Compound  Functional  Remark  Activation barrier from the adsorbed reactant [eV]
SiCH₃* dissociation to CH₃* + Si* at the (110) surface of molybdenum  RPBE//rev-vdW-DF2  -  1.48
carbon-depositing step CCHC(C)CH(C)O* → CCHC(C)CHO* + C* on the (101̄1) face of ruthenium  r²SCAN+rVV10//rev-vdW-DF2  the same calculation in rev-vdW-DF2 missed its lab check  0.50